{"compound": "Hf-site La in TiN(111)/o-phase Hf0.5Zr0.5O2/TiN(111)", "system": "6.3×10¹³ defects/cm² in orthorhombic Hf0.5Zr0.5O2, on a site with 7 O neighbors, 7.7 Å from the electrode's surface plane at interface 2", "method": "r2SCAN", "remark": "one site in one model", "number of electrons the electrode gains from the defect, from Bader analysis": 0.06, "Bader partial charge of La [e]": 2.15, "distance from the La atom to its nearest bonded neighbour, O [angstrom]": 2.26}
{"compound": "α-quartz SiO2", "space_group": "P3221", "system": "interstitial H next to interstitial O, net spin 0 μB at charge +1 and 1 μB at charge 0, in a metastable form at charge 0", "method": "r2SCAN", "configuration-coordinate difference ΔQ between the q = +1 and q = 0 equilibrium geometries [amu^½ Å]": 4.71, "largest single-atom relaxation between charge states +1 and 0 [angstrom]": 0.65}
{"compound": "reaction of adsorbed NH3 with adsorbed Cl to give adsorbed NH2 and adsorbed HCl on Al-terminated γ-TiAl(110)", "method": "RPBE//rev-vdW-DF2", "remark": "not checked against measurements", "ΔE_rxn (species adsorbed separately) [eV]": 0.99}
{"compound": "reaction Ru(Cp)* + O* → Ru(cyclo[CCHCHCHCH])* + OH* on Ru(10-11)", "method": "rev-vdW-DF2", "C-H bond length in the transition state (breaking bond) [angstrom]": 1.47, "hydrogen-oxygen distance in the activated complex (bond being formed) [angstrom]": 1.17, "absolute value of the transition-state imaginary frequency, frozen slab [1/cm]": 1224, "net Bader charge of the adsorbate at the transition state [e]": -0.75, "ZPE correction to the forward barrier [eV]": -0.18}
{"compound": "dissociation of adsorbed CH2OH into adsorbed CHOH and H on Ir(211)", "method": "harmonic transition-state theory on r2SCAN+rVV10//rev-vdW-DF2", "remark": "the same calculation in rev-vdW-DF2 missed its lab check on barriers; no saddle, as the path falls straight to the products", "log10(kf/s⁻¹) at 200 °C": 12.0, "log10(kf/s⁻¹) at 300 °C": 12.1, "log10(kf/s⁻¹) at 400 °C": 12.2, "log10 of the site-normalized backward rate constant in s⁻¹ at unit coverages, 300 °C": 5.5}
{"compound": "As2Se3", "space_group": "No. 12", "system": "substitutional Ga on the As site, Wyckoff 4i, first shell of 6 Se, mean neighbour distance 2.68 Å, at the chemical-potential limit most favourable to the defect (Ga: -1.43 eV, As: 0 eV, zero = pure element)", "method": "r2SCAN+rVV10 with HSE06 band edges", "remark": "a lower state may be missing; not checked against measurements", "formation energy in the -2 charge state with the Fermi level at the valence band maximum [eV]": 2.22}
{"compound": "reaction MoH2Cp2* + H* → MoHCp2* + H2* on Mo(111)", "method": "harmonic transition-state theory on RPBE//rev-vdW-DF2", "remark": "the barrier may be far too high, as the path may not begin at the reactant's lowest pose", "log₁₀(k1/s⁻¹), forward step, per site with θ = 1 for each adsorbed reactant, T = 200 °C": -0.1, "log₁₀(k1/s⁻¹), forward step, per site with θ = 1 for each adsorbed reactant, T = 300 °C": 2.2, "log₁₀(k1/s⁻¹), forward step, per site with θ = 1 for each adsorbed reactant, T = 400 °C": 3.9, "log10 of the site-normalized backward rate constant in s⁻¹ at unit coverages, 300 °C": -4.7}
{"compound": "w-AlN:La with La at 25% of cation sites", "system": "fully relaxed, single Al36La12N48 SQS", "method": "PBEsol", "remark": "the same calculation in r2SCAN+rVV10 missed its lab check", "kt^2 [%]": 4.0}
{"compound": "amorphous-phase HfSiO4", "system": "reaction Hf-O + H2 → Hf-H + H-O of one molecule with one Hf-O bond, one bond chosen as representative, 2.06 Å long, coordination 6 O at the attacked Hf and 3 Hf at the leaving O, angles to the bond at that O 111° and 115°", "method": "rev-vdW-DF2 on r2SCAN+rVV10 geometries", "remark": "barely checked against measurements; a learned potential made the glass; other bonds change too; probably about 0.2 eV too low, to judge by coupled cluster on molecules; the search is unsure in glasses with a metal; the attacked bond doesn't fully break", "TS energy (relative to the isolated molecule and bare glass) [eV]": 1.72, "activation energy Ea from the lowest-energy pre-reaction state at the bond [eV]": 1.66}
{"compound": "a-InGaZnO (In:Ga:Zn = 5:1:6)", "system": "O atom (neighbours In at 2.09 Å (which has 5 O), In at 2.19 Å (6 O), In at 2.37 Å (6 O), In at 2.45 Å (6 O)), undefected host, quenched structure no. 3, broadening width 1 eV, energies corrected to reproduce the experimental peak in ZnO", "method": "r2SCAN with a full core hole", "remark": "such values missed their lab check; a learned potential made the glass", "O K-edge onset energy (σ = 0.25 Mb) [eV]": 531.11, "spectral centroid Ec of the oxygen K-edge absorption in the range 528 to 548 eV [eV]": 537.90, "1st peak energy in O K-XANES (of 2 peaks) [eV]": 532.5, "O K-edge absorption peak energy (2nd of 2 peaks) [eV]": 537.9}
{"compound": "ZrCl4 adsorbed on hydroxylated hexagonal La2O3(0001), with 10.0 OH per nm²", "system": "coverage 0.83 per nm², intact", "method": "rev-vdW-DF2//r2SCAN+rVV10", "remark": "not checked against measurements; one of several forms of this termination; the surface is metastable, as it has a lower form; a bond of the surface opens", "adsorption energy (negative if bound) [eV]": -3.43}
{"compound": "the gas-phase reaction SbH2(NCO) → SbH + HNCO", "method": "transition-state theory on r2SCAN-D4//PBE0-D3(BJ)", "remark": "not checked against measurements; the products need a change of spin", "log10 of the high-pressure-limit rate constant in s⁻¹ at 200 °C": -7.5, "log10 of the high-pressure-limit rate constant in s⁻¹ at 300 °C": -3.8, "log10 of the high-pressure-limit rate constant in s⁻¹ at 400 °C": -1.2}
{"compound": "gas-phase reaction Si(OEt)4 → Si(OH)(OEt)3 + C2H4", "method": "CCSD(T)//PBE0-D3(BJ)", "remark": "not checked against measurements", "heat of reaction at 298 K (ΔH, negative if exothermic) [kJ/mol]": 52.7}
{"compound": "HfO2", "space_group": "No. 137", "system": "interstitial Fe", "method": "r2SCAN with HSE06 band edges", "remark": "a lower state may be missing; such peaks were too low in GaN", "emission maximum assuming radiative electron capture by a center of charge +3 [eV]": 2.53}
{"compound": "Si2ON2", "space_group": "Cmc21", "system": "Sb on Si's site", "method": "HSE06", "remark": "the host's gap may be too narrow; this method missed its lab check", "(−/3−) transition level above the valence band [eV]": 5.66, "(−/3−) transition level below the conduction band [eV]": 0.94}
{"compound": "the gas-phase dissociative ionization e⁻ + ScI2(OH) → ScI2⁺ + OH + 2 e⁻", "method": "PBE0-D3(BJ)//ωB97X-D3(BJ)", "remark": "not checked against measurements", "minimum energy thermochemically required for the reaction at 0 K [eV]": 12.28}
{"compound": "β-Ga2O3", "system": "substitutional H on the O site, 4i site, CN = 3 (Ga), d_avg = 1.87 Å, each μ equal to that of the pure element", "method": "r2SCAN with HSE06 band edges", "remark": "not checked against measurements", "defect formation energy at mid-gap [eV]": 3.17, "stable charge state q at midgap EF [e]": 1}
{"compound": "the gas-phase reaction ZnHBr → Zn + HBr", "method": "r2SCAN-D4//PBE0-D3(BJ)", "remark": "not checked against measurements", "heat of reaction at 298 K (ΔH, negative if exothermic) [kJ/mol]": 146.6}
{"compound": "Ni(acac)2 adsorbed on Ni/Si-terminated NiSi(111) precovered with 2.6 H per nm²", "system": "1.54 nm² cell, acac: acetylacetonate", "method": "rev-vdW-DF2", "net adsorbate charge (Bader partitioning of the electron density) [e]": -1.88, "adsorbate-induced work function change [eV]": -0.75, "ω_max of the adsorbate (harmonic) [1/cm]": 3103}
{"compound": "the gas-phase dissociative electron attachment e⁻ + GaMe3(NCMe) → GaMe3⁻ + MeCN", "system": "NCMe: acetonitrile", "method": "ωB97M-V//ωB97X-D3(BJ)", "remark": "not checked against measurements", "minimum energy thermochemically required for the reaction at 0 K [eV]": 0.63}
{"compound": "amorphous HfOF2 model", "system": "reaction Hf* + F* + Al(CH3)3(g) → Hf(CH3)* + AlF(CH3)2(g) at a top Hf atom (originally bonded to 6 F), surface area of 1.39 nm² per cell", "method": "rev-vdW-DF2//r2SCAN+rVV10", "remark": "not checked against measurements; one site of one small amorphous model", "energy change on ligand uptake [eV]": 0.24}
{"compound": "gas-phase dissociative electron attachment e⁻ + TaF5(SMe2) → TaF5⁻ + Me2S", "method": "B2GP-PLYP-D3(BJ)//ωB97X-D3(BJ)", "remark": "not checked against measurements", "minimum energy thermochemically required for the reaction at 0 K [eV]": -0.02}
{"compound": "TiN(111), with a full layer of O in the places of the next N, and H on one O in three", "system": "O atom (bonded to N, and to Ti of the surface) of intact adsorbed NO, coverage 1.08 per nm²", "method": "RPBE ΔSCF on r2SCAN+rVV10 geometries", "remark": "its lab check passed, but had no case like this; an idealized termination; a bond of the surface opens", "O 1s core-electron binding energy (CEBE) from EF on a scale anchored to one measured line [eV]": 530.87}
{"compound": "O vacancy in the vicinity of the a-InGa3Zn2O8/a-HfO2 interface", "system": "0.9 Å into the amorphous HfO2 from interface 2, total charge +1, reaction: H in the O vacancy → the vacancy + H on a nearby anion", "method": "r2SCAN + transition-state theory with a kT/h prefactor", "remark": "one path at one site in one model; not checked against measurements", "log₁₀ of the forward reaction rate (s⁻¹) including zero-point energy at 125 °C": -7.0, "log₁₀ of the forward reaction rate (s⁻¹) including zero-point energy at 400 °C": 1.4}
{"compound": "NiSi(010) substrate with the MnP-type structure and a thin melt-quenched SiC coating", "system": "areal atomic density of layer 44 nm⁻², 2 samples averaged, 114 Å² periodic surface cell", "method": "PBEsol + Boltzmann transport", "remark": "the same calculation in r2SCAN missed its lab check on pure metals; a learned potential made the layer", "surface diffuseness 1 − p (0 = fully specular)": 0.916, "⟨Δρ·d⟩ per surface, average over current directions, thick film [μΩ cm nm]": 19.92, "surface-scattering contribution to the resistivity–thickness product per surface, thick-film limit, current along [100] [μΩ cm nm]": 15.91, "surface-scattering contribution to the resistivity–thickness product per surface, thick-film limit, current along [001] [μΩ cm nm]": 23.94}
{"compound": "unsupported 2-cation-layer Hf0.5Zr0.5O2 (010) slab cleaved from the centrosymmetric orthorhombic Pbcn phase", "system": "4.9 x 5.7 x 5.2 Å reference cell for hkl, interleaved Hf and Zr planes, uncovered surfaces", "method": "r2SCAN+rVV10", "remark": "this method missed its lab check; it may have no barrier to the lower form; only metastable", "percent change in the distance between cation planes 1 and 2 with respect to the bulk (counting from the side with the higher vacuum level) [%]": -1.0}
{"compound": "gas-phase reaction Ru(nacnac)2 → Ru(nacnac) + nacnac", "system": "nacnac: N,N'-dimethyl-2,4-pentanediiminato", "method": "a collision-limit estimate on ωB97M(2)//PBE0-D3(BJ)", "remark": "not checked against measurements; a ground state's spin is unsure", "log₁₀ of the upper-bound high-pressure-limit rate coefficient in s⁻¹ at 200 °C": -27.9, "log₁₀ of the upper-bound high-pressure-limit rate coefficient in s⁻¹ at 300 °C": -19.1, "log₁₀ of the upper-bound high-pressure-limit rate coefficient in s⁻¹ at 400 °C": -12.9}
{"compound": "wurtzite GaN with Sc on 25% of the cation sites", "system": "(0001) film at +1% biaxial strain, one quasi-random Ga36Sc12N48 cell, lowest unconstrained path found for polarization reversal in 48 formula units", "method": "HSE06 on r2SCAN+rVV10 geometries", "theoretical E_gap (at the transition state) [eV]": 3.27}
{"compound": "TS of the silylation AlF3(g) + SiHCl3(g) → Al(SiCl3)F2(g) + HF(g)", "system": "on the singlet potential energy surface", "method": "ωB97X-D3(BJ)", "magnitude of the imaginary vibrational frequency [1/cm]": 288, "length of the extra aluminum-chlorine bond connecting the two reaction partners [angstrom]": 2.52, "Mayer bond index of the additional Al–Cl bond joining the two reactants": 0.37, "Hirshfeld charge of the first reactant fragment [e]": -0.16}
{"compound": "Si(100)-(2×1):H with one H on each dimer atom", "system": "etch step (*Si)2SiCl2 → the surface without it + SiCl2(g) (SiCl2 leaving; once the site has reacted with 1 HCl), surface area of 1.18 nm² per cell", "method": "HSE06-D3(BJ)//r2SCAN+rVV10 with a ωB97M-V cluster correction", "remark": "r2SCAN+rVV10 missed its lab check on barriers; a spin crossing wasn't calculated; the saddle may be that of another motion", "maximum energy climb along the path through desorption, from any state to a later one [eV]": 3.55}
{"compound": "gas-phase dissociative ionization e⁻ + RhCp → Rh⁺ + Cp + 2 e⁻", "method": "PBE0-D3(BJ)//ωB97X-D3(BJ)", "remark": "not checked against measurements; an atom's spin-orbit lowering may be too small", "minimum energy thermochemically required for the reaction at 0 K [eV]": 10.60}
{"compound": "single Mo atom on unsupported 1H-phase MoSe2 monolayer with one substitutional O at an upper-face Se site", "method": "rev-vdW-DF2 on r2SCAN+rVV10 geometries", "remark": "not checked against measurements; a trap on the path costs more to leave; from below, a trap on the path costs more to leave; assumes that the spin changes freely", "penetration barrier from above, relative to the landing site [eV]": 0.67}